DFT results

Sr$_{2}$In intermetallic (P-62m); r2SCAN; energy of formation -0.4 eV per atom
Cu2Ag3Au8 (P2/m); r2SCAN; unscreened plasma energy of free electrons 6.64 eV; least unscreened plasma energy over polarisations 6.08 eV; plasmonic quality −ε1/ε2 at 633 nm 2.2; sunlight absorbed by an opaque piece 21 %; daylight through a 10 nm film 46 %; width of hyperbolic range 0.00 eV